Calculated properties

Q: What does HSE06 hybrid DFT give for monoclinic lithium bismuth antimonide Li₆BiSb (No. 12) (remark: doubtful: it includes the strain energy of another functional's geometry)?
A: The enthalpy of mixing ΔH_mix from the P63/mmc end members Li₃Bi and Li₃Sb is 1.048 meV/atom.